Computed values

MgCd2SSe2 [Cmc2_1], Te incorporated on the Se sublattice, 1 out of 12
functional: r²SCAN
calculated widest band gap in the vicinity of the Fermi level: 1.904 eV
calculated HOMO-LUMO energy gap ΔE_HL: 1.904 eV

lanthanum bismuth oxide (La3BiO3) [C2/m]
functional: r2SCAN+D3(BJ)-ATM
calculated widest band gap in the vicinity of the Fermi level: 0.839 eV
calculated HOMO-LUMO energy gap ΔE_HL: 0.839 eV